Crystal  Symmetry  System  Method  Result
rhombohedral Sr2PtPd3  R-3m  Zn on the Pt site, 1 in 4  GGA-PBEsol  density of electronic states g(E) within roughly 0.4 eV on either side of the Fermi level 0.468 states/eV per atom
tetragonal LaAu2Ge2  P4/nmm  -  HSE06 hybrid DFT  density of electronic states g(E) within roughly 0.4 eV on either side of the Fermi level 0.290 states/eV per atom
Mg3La4Co2  P2/m  -  AM05  density of electronic states g(E) within roughly 0.4 eV on either side of the Fermi level 0.955 states/eV per atom
tetragonal TiMnRh2  P4/mmm  neutral Rh antisite on the Mn site, 32-atom cell  GGA-PBEsol  density of electronic states g(E) within roughly 0.4 eV on either side of the Fermi level 0.658 states/eV per atom; spin polarization P close to the Fermi level 20.12 %; net spin magnetic moment per cell 32.86 μ_B; largest local magnetic moment (spin contribution) 3.800 μ_B
orthorhombic Ni4Cu3Al  Pmm2  -  mBEEF  density of electronic states g(E) within roughly 0.4 eV on either side of the Fermi level 0.741 states/eV per atom
cubic Na16Ba6N  Im-3m  neutral Ba antisite on the Na site (8-fold site), 46-atom cell  r2SCAN+SOC  density of electronic states g(E) within roughly 0.4 eV on either side of the Fermi level 0.760 states/eV per atom
trigonal TaW3S5Se3  P3m1  Nb on the W site (site 1 of 3), 1 in 9  r2SCAN+D3(BJ)  density of electronic states g(E) within roughly 0.4 eV on either side of the Fermi level 0.254 states/eV per atom
tetragonal Co6HfZr2Si6  I4/mmm  Ni on the Co site (site 2 of 2), 16.7% Ni  rVV10  density of electronic states g(E) within roughly 0.4 eV on either side of the Fermi level 0.602 states/eV per atom; spin polarization P close to the Fermi level 1.43 %; net spin magnetic moment per cell 0.850 μ_B; largest local magnetic moment (spin contribution) 0.550 μ_B
tetragonal LaYGa2  P4/mmm  -  SOGGA11  density of electronic states g(E) within roughly 0.4 eV on either side of the Fermi level 0.558 states/eV per atom
orthorhombic Ag2TeSe4  Pbam  -  HSE06 hybrid DFT  density of electronic states g(E) within roughly 0.4 eV on either side of the Fermi level 0.356 states/eV per atom
CuAl2-type AgIn2  -  Ru on the In site, 25% Ru  r2SCAN+D3(BJ)  density of electronic states g(E) within roughly 0.4 eV on either side of the Fermi level 0.507 states/eV per atom
spinel Mg2VO4  -  Li on the vanadium site, 25% Li  r2SCAN meta-GGA  density of electronic states g(E) within roughly 0.4 eV on either side of the Fermi level 0.074 states/eV per atom; net spin magnetic moment per cell 0.000 μ_B; largest local magnetic moment (spin contribution) 0.000 μ_B